With r²SCAN+rVV10 shifted to the HSE06 gap, we obtain for W2Ta2O11 (space group #166) a refractive index at long wavelengths of 2.01, an electronic permittivity of 4.02, a refractive index at 589 nm of 2.06, a birefringence at long wavelengths of 0.022, a birefringence at 589 nm of 0.022 and a Abbe number of 26.

Calculations on GdLa5N6 (space group #1) with r²SCAN shifted to the HSE06 gap yield a refractive index at long wavelengths of 2.85, an electronic permittivity of 8.10, a refractive index at 589 nm of 3.43, a birefringence at long wavelengths of 0.260, a birefringence at 589 nm of 0.325 and an onset of direct absorption at 1 per μm of 1.66 eV.

With r²SCAN+rVV10 shifted to the HSE06 gap, we obtain for CdTe (space group R-3m) a refractive index at long wavelengths of 2.61, an electronic permittivity of 6.81, a refractive index at 589 nm of 3.01, a birefringence at long wavelengths of 0.049, a birefringence at 589 nm of 0.063 and an onset of direct absorption at 1 per μm of 2.27 eV. As measured, CdTe (F-43m) has a refractive index of 2.8 (single crystal). As measured, CdTe (sphalerite, F-43m) has an electronic permittivity of 7.21.

With r²SCAN+rVV10 shifted to the HSE06 gap, we obtain for AuCuCs4P2 (space group #12) a refractive index at long wavelengths of 2.59, an electronic permittivity of 6.69, a refractive index at 589 nm of 3.06, a birefringence at long wavelengths of 0.453, a birefringence at 589 nm of 1.032 and an onset of direct absorption at 1 per μm of 1.63 eV.

With r²SCAN shifted to the HSE06 gap, we obtain for InBa3B9O18 (space group #176) a refractive index at long wavelengths of 1.68, an electronic permittivity of 2.81, a refractive index at 589 nm of 1.69, a birefringence at long wavelengths of 0.083, a birefringence at 589 nm of 0.086 and a Abbe number of 69.

With r²SCAN shifted to the HSE06 gap, we obtain for RuNa3O4 (space group #12) a refractive index at long wavelengths of 2.10, an electronic permittivity of 4.41, a refractive index at 589 nm of 2.24, a birefringence at long wavelengths of 0.085, a birefringence at 589 nm of 0.126 and an onset of direct absorption at 1 per μm of 2.66 eV.

Calculations on FeTaMoO6 (space group P42nm) with r²SCAN+U shifted to the HSE06 gap yield a refractive index at long wavelengths of 2.49, an electronic permittivity of 6.18, a refractive index at 589 nm of 2.77, a birefringence at long wavelengths of 0.089, a birefringence at 589 nm of 0.149 and an onset of direct absorption at 1 per μm of 2.20 eV.

With r²SCAN shifted to the HSE06 gap, we obtain for CuAgCaF6 (space group #163) a refractive index at long wavelengths of 2.36, an electronic permittivity of 5.56, a refractive index at 589 nm of 0.47, a birefringence at long wavelengths of 0.070, a birefringence at 589 nm of 0.317 and an onset of direct absorption at 1 per μm of 1.37 eV.

Calculations on PuNaAs2O7 (space group #1) with r²SCAN shifted to the HSE06 gap yield a refractive index at long wavelengths of 1.83, an electronic permittivity of 3.34, a refractive index at 589 nm of 1.86, a birefringence at long wavelengths of 0.265, a birefringence at 589 nm of 0.293 and a Abbe number of 29.

Calculations on CaNa2P4O12 (space group #125) with r²SCAN shifted to the HSE06 gap yield a refractive index at long wavelengths of 1.58, an electronic permittivity of 2.51, a refractive index at 589 nm of 1.59, a birefringence at long wavelengths of 0.014, a birefringence at 589 nm of 0.014 and a Abbe number of 82.

With r²SCAN+rVV10 shifted to the HSE06 gap, we obtain for C3H9SBr (space group #11) a refractive index at long wavelengths of 1.71, an electronic permittivity of 2.92, a refractive index at 589 nm of 1.74, a birefringence at long wavelengths of 0.059, a birefringence at 589 nm of 0.066 and a Abbe number of 39.

With r²SCAN+rVV10 shifted to the HSE06 gap, we obtain for CsRbAs2P (space group Fmmm) a refractive index at long wavelengths of 2.62, an electronic permittivity of 6.84, a birefringence at long wavelengths of 0.809, a birefringence at 589 nm of 0.521, an onset of direct absorption at 1 per μm of 1.37 eV and a calculated onset above band gap of 0.33 eV.

Calculations on ZnLiK2Br5 (space group #36) with r²SCAN+rVV10 shifted to the HSE06 gap yield a refractive index at long wavelengths of 1.75, an electronic permittivity of 3.08, a refractive index at 589 nm of 1.79, a birefringence at long wavelengths of 0.012, a birefringence at 589 nm of 0.013 and a Abbe number of 34.

Calculations on PbCs4Ge3Cl12 (space group #229) with r²SCAN shifted to the HSE06 gap + SOC yield a refractive index at long wavelengths of 2.24, an electronic permittivity of 5.04, a refractive index at 589 nm of 2.44, an onset of direct absorption at 1 per μm of 1.27 eV, a calculated onset above band gap of 0.12 eV and an onset of direct absorption at 10 per μm of 2.29 eV.

Calculations on PbZn2B2O6 (space group #56) with r²SCAN shifted to the HSE06 gap yield a refractive index at long wavelengths of 1.76, an electronic permittivity of 3.11, a refractive index at 589 nm of 1.79, a birefringence at long wavelengths of 0.050, a birefringence at 589 nm of 0.052 and a Abbe number of 40.

With r²SCAN+U shifted to the HSE06 gap, we obtain for Sr2NiF6 (space group P42/mnm) a refractive index at long wavelengths of 1.45, an electronic permittivity of 2.11, a refractive index at 589 nm of 1.46, a birefringence at long wavelengths of 0.022, a birefringence at 589 nm of 0.023 and a Abbe number of 85.